{"compound": "extra Zn atom in hydrogenated amorphous silicon carbide (SiC:H) with 42% H", "system": "net charge 0, mean of the cells", "method": "DFT (r2SCAN)", "remark": "the glass is a bond-switching model", "net spin moment at the start of migration [μ_B]": 0, "distance from Zn to its nearest atom at the start of migration [Å]": 1.65, "strain energy of the amorphous host at the initial state of the hop [eV]": 3.81}
{"compound": "the gas-phase reaction AlCl3(OH2) → AlCl3 + H2O", "method": "a collision-limit estimate on CCSD(T)//PBE0-D3(BJ)", "remark": "not checked against measurements", "log₁₀ of the upper-bound high-pressure-limit rate coefficient in s⁻¹ at 200 °C": 4.7, "log₁₀ of the upper-bound high-pressure-limit rate coefficient in s⁻¹ at 300 °C": 6.7, "log₁₀ of the upper-bound high-pressure-limit rate coefficient in s⁻¹ at 400 °C": 8.1}
{"compound": "clean Ru(0001)", "system": "C atom (bonded to 3 H and C; C-C 1.52 Å; one of 2 alike) of intact adsorbed AlEt3, adsorbate coverage of 0.99 per nm²", "method": "PBEsol ΔSCF on r2SCAN+rVV10 geometries", "remark": "not checked against measurements; partly dissociated, with a bond stretched by over 18%", "core-level C 1s binding-energy shift (relative to C bonded to 3 H and C in gaseous AlEt3, after adding the adsorbate-free surface's work function) [eV]": -0.91}
{"compound": "AlN(0001) with 3/4 ML NH2 and 1/4 ML NH3 on the top-layer Al atoms", "system": "3-hexyne adsorbed, 1.00 nm² supercell", "method": "rev-vdW-DF2//r2SCAN+rVV10", "remark": "not checked against measurements; the polar slab has an unscreened field", "non-dissociative adsorption energy (negative if bound) [eV]": -0.47}